First-principles data

Q: What does HSE give for Au2TlP (I-42d)?
A: The theoretical minimum vertical gap between the valence and conduction bands is 1.04 eV, the theoretical band gap including spin-orbit coupling is 0.34 eV and the theoretical SOC-corrected minimum direct gap is 0.75 eV.

Task: estimate the r2SCAN+U result for francium europium bromide (FrEuBr3) (No. 63).
Answer: ⟨μ_spin(Eu)⟩ including induced moments 6.96 μB

Q: What does r2SCAN + spin-orbit coupling give for potassium hydrosulfide (No. 11)?
A: The spin-splitting energy ΔE (VB) is 0.00 meV, the linear spin-splitting coefficient for holes is 0.00 eV Å, the energy separation of the spin-split conduction bands is 0.00 meV and the spin-splitting strength α in the conduction band is 0.00 eV Å.

Q: What does r²SCAN give for barium nickel palladium germanide (BaNiPdGe2) (No. 119)?
A: The Ba 5d PDOS at E_F (states/eV/Ba atom) is 0.41, the Ni 3d PDOS at E_F (states/eV/Ni atom) is 0.70, the Pd 4d PDOS at E_F (states/eV/Pd atom) is 0.28, the Ge 4s PDOS at E_F (states/eV/Ge atom) is 0.050 and the Ge 4p PDOS at E_F (states/eV/Ge atom) is 0.52.

Task: estimate the r2SCAN + spin-orbit coupling result for copper zinc aluminum sulfide (CuZn2AlS4) (No. 121).
Answer: spin-splitting energy ΔE (VB) 0.00 meV and energy separation of the spin-split conduction bands 0.00 meV

Q: What does r²SCAN give for Cu2GeTe2S (No. 44)?
A: The single-crystal elastic constant C11 is 98.8 GPa, the single-crystal elastic constant C12 is 34.5 GPa, the single-crystal elastic constant C13 is 57.7 GPa, the single-crystal elastic constant C22 is 108 GPa, the single-crystal elastic constant C23 is 43.1 GPa and the single-crystal elastic constant C33 is 75.9 GPa.

Task: estimate the r2SCAN+rVV10 result for C8H8Cl2CoN2S2 (C2/c).
Answer: single-crystal elastic constant C44 8.4 GPa, single-crystal elastic constant C55 29.1 GPa, single-crystal elastic constant C66 5.2 GPa, single-crystal elastic constant C15 31.4 GPa, single-crystal elastic constant C25 4.1 GPa and single-crystal elastic constant C35 22.0 GPa

Q: What does r2SCAN+U give for barium zinc vanadium fluoride (BaZnVF7) (No. 14)?
A: The average net Bader charge per Ba atom is 1.77 e, the average net Bader charge per Zn atom is 1.51 e, the average net Bader charge per V atom is 2.11 e and the average net Bader charge per F atom is -0.77 e.

Q: What does r²SCAN give for Ruddlesden–Popper bilayer strontium ruthenate (No. 68)?
A: The average QTAIM atomic volume of Sr is 16.1 Å3, the average QTAIM atomic volume of Ru is 10.3 Å3 and the average QTAIM atomic volume of O is 12.6 Å3.

Q: What does r²SCAN give for CoNiZnAl (P4mm)?
A: The electric field gradient V_zz at Co is 1.50 ×10²¹ V/m², the cobalt electric field gradient (EFG) asymmetry parameter is 0.00, the magnitude of e²qQ/h at the Co site is 15.3 MHz, the max. NQR freq. (Co) is 3.27 MHz, the electric field gradient V_zz at Ni is -0.11 ×10²¹ V/m² and the nickel electric field gradient (EFG) asymmetry parameter is 0.00.

Task: estimate the r²SCAN result for Mg4In2Ga intermetallic (No. 63).
Answer: g(E_F) 0.38 per eV per atom

Task: estimate the r2SCAN+rVV10 result for potassium magnesium bromide (K4MgBr6) (No. 167).
Answer: m_e* (∥ ab) 0.37 m_e and electron effective mass along c 0.35 m_e

Task: estimate the r2SCAN+rVV10 result for C10H10Cl2HgN6O2 (No. 2).
Answer: average net Bader charge per Hg atom 0.96 e, average net Bader charge per C atom 0.76 e, average net Bader charge per O atom -1.25 e, average net Bader charge per N atom -1.30 e, average net Bader charge per H atom 0.28 e and average net Bader charge per Cl atom -0.55 e

Task: estimate the r²SCAN result for tin-119 Mössbauer spectra of nickel tin sulfide (Ni6SnS2) (No. 107).
Answer: chemical isomer shift of tin relative to SnO2 or CaSnO3 1.31 mm/s, quadrupolar splitting for Sn -0.03 mm/s and electric field gradient V_zz at Sn 0.37 ×10²¹ V/m²

Q: What does r²SCAN give for barium iridium oxide (Ba3Ir2O7) (No. 139)?
A: The DOS at E_F with SOC is 0.45 per eV per atom.

Q: What does r2SCAN+rVV10 give for Y4GeBiSe2 (No. 10)?
A: The DOS at E_F with SOC is 0.25 per eV per atom.

Q: What does r2SCAN+rVV10 give for Cs2PdBr2F2 (No. 25)?
A: The m_h* along a is 2.1 m_e and the hole effective mass along b is 12 m_e.

Task: estimate the r2SCAN+rVV10 result for C34H44 (P-1).
Answer: conduction-band effective mass at 5° from the a axis 2.5 m_e and effective electron mass along a direction 2° from [010] 18 m_e

Q: What does r²SCAN give for barium niobium oxide (Ba4Nb4O11) (No. 65) (remark: metallic, and in good metals electrons carry most of the heat)?
A: The B/G ratio is 1.84, the longitudinal speed of sound is 6.48 km/s, the shear wave velocity is 3.64 km/s, the average acoustic velocity is 4.05 km/s, the characteristic Debye temperature Θ is 494 K and the amorphous limit of the lattice thermal conductivity is 1.3 W/m·K.

Q: What does r2SCAN+U give for scandium chromium fluoride (Sc2CrF8) (No. 12)?
A: The average net Bader charge per Sc atom is 2.26 e, the average net Bader charge per Cr atom is 1.65 e and the average net Bader charge per F atom is -0.77 e.

Task: estimate the r²SCAN result for Mg4HfIn5 intermetallic (No. 123).
Answer: perceptual lightness L* 88, CIE 1976 a* coordinate 2, CIELAB b* 0.00 and C* 2

Task: estimate the r²SCAN result for cubic double perovskite strontium gallium tantalate.
Answer: r2SCAN gap without SOC 4.51 eV

Q: What does r²SCAN give for barium rhodium oxide (Ba2RhO4) (No. 142)?
A: The number of electrons in occupied 5p states per Ba atom is 5.9, the DOS-weighted average of E − E_F over occupied Ba 5p states is -11.42 eV, the number of electrons in occupied 4d states per Rh atom is 7.0, the DOS-weighted average of E − E_F over occupied Rh 4d states is -3.51 eV, the number of electrons in occupied 2p states per O atom is 5.1 and the DOS-weighted average of E − E_F over occupied O 2p states is -2.84 eV.

Task: estimate the r2SCAN+U result for calcium chromium oxide (Ca2CrO4) (No. 33).
Answer: splitting between the top valence band and the next same-spin band 0.00 eV

Task: estimate the r²SCAN result for CaGeO3 wollastonite (P-1).
Answer: effective electron mass at 10° to the ab-plane normal 0.46 m_e, conduction-band effective mass 5° off the bc-plane normal 0.47 m_e and effective electron mass along a direction 5° from [010] 0.48 m_e

Q: What does r²SCAN give for Sc2MnGeSi (No. 12)?
A: The electric field gradient V_zz at Mn is -1.82 ×10²¹ V/m², the manganese electric field gradient (EFG) asymmetry parameter is 0.89, the magnitude of e²qQ/h at the Mn site is 14.5 MHz, the max. NQR freq. (Mn) is 3.90 MHz, the electric field gradient V_zz at Ge is 10.1 ×10²¹ V/m² and the germanium electric field gradient (EFG) asymmetry parameter is 0.30.

Task: estimate the r²SCAN result for Au6Zn8Ge (R-3).
Answer: DOS at E_F with SOC 0.24 per eV per atom

Q: What does r²SCAN give for aluminum boride (AlB) (No. 160)?
A: The average net Bader charge per Al atom is 1.08 e and the average net Bader charge per B atom is -1.08 e.

Q: What does r²SCAN give for YPdCuZn intermetallic (No. 160)?
A: The Drude plasma frequency is 5.80 eV, the rms band velocity at the Fermi level is 6.65 ×10⁵ m/s, the ρ_0 × λ is 10.7 ×10⁻¹⁶ Ω m², the minimum unscreened plasma frequency is 3.96 eV, the ω_p,max is 6.53 eV and the ρλ product along the best axis is 8.78 ×10⁻¹⁶ Ω m².

Q: What does r²SCAN give for Ti5Mn24 (I-43m)?
A: The ΔE_f is -0.03 eV atom⁻¹.

Q: What does r²SCAN give for magnesium zinc manganese sulfide (MgZnMn4S8) (No. 119)?
A: The largest local spin moment inside an integration sphere is 3.64 μB, the average spin splitting within 1 eV below the valence band maximum is 0.142 eV, the splitting between spin-up and spin-down bands averaged over the bottom 1 eV of empty states is 0.050 eV, the maximum current spin polarization is 25 % and the energy of the lowest competing magnetic order relative to the lowest altermagnetic order is 3.8 meV per magnetic atom.

Task: estimate the HSE result for bismuth zinc titanate (No. 8).
Answer: theoretical minimum vertical gap between the valence and conduction bands 3.71 eV, theoretical band gap including spin-orbit coupling 2.42 eV and theoretical SOC-corrected minimum direct gap 3.52 eV